PET-OMat-S (machine-learned potential) predicts that NiRuAl₂ (space group P4/mmm, tetragonal) (remark: doubtful: the cell and its end members may not have kept one structure) has an excess enthalpy over a mechanical mixture of Pm3̄m RuAl and Pm3̄m NiAl of -79.73 meV atom⁻¹.